DFT results

clean (-111) face of ZrO2 in the monoclinic phase, surface Zr atom (bonded to H and 6 O; 0.9 Å below the adsorbate-free surface's top heavy atom; one of 2 alike) beside intact adsorbed SiH4, coverage = 0.75/nm2
functional: r2SCAN on r2SCAN+rVV10 geometries
remark: at best metastable, as a reacted form is lower
Bader charge of Zr (ground state): 2.60 e
Bader charge of Zr (with the core hole, counting its charge): 2.61 e
range of the initial-state Zr 3d5/2 shifts over the like atoms (highest less lowest): 0.12 eV

single Zr atom on freestanding 1T-HfS2 monolayer with one S vacancy in the top S layer, as adsorbed, bottom-side approach
functional: r2SCAN+rVV10
Bader charge of Zr: 1.17 e
Hirshfeld moment of Zr: 0.00 μB
net spin moment: 0.0 μB
shortest Zr-S distance: 2.43 Å
shortest Zr-Hf distance: 3.06 Å

Pd2Si (space group P-62m), Si-site Zr (Zr_Si), most stable of the symmetry-inequivalent sites
functional: r2SCAN meta-GGA
Bader charge of Zr: 1.78 e
magnetic moment of Zr: 0 μB
relaxation volume: 12.4 Å³
shortest Zr-Pd distance: 2.62 Å
shortest Zr-Si distance: 3.09 Å

bare β-Si3N4 (0001) surface, Zr atom (bonded to 3 N and C, and to 3 N of the surface) of intact adsorbed ZrCp(NMe2)3, coverage = 0.67/nm2
functional: r2SCAN on r2SCAN+rVV10 geometries
remark: the surface is metastable, as it has a lower form; partly dissociated, with a bond stretched by over 18%; less sure, as electrons probably drifted into a level that the hole pulls down
Bader charge of Zr (with the core hole, counting its charge): 2.22 e
adsorbate's gain of Bader electrons with the core hole (which overstates the charge transfer): 0.57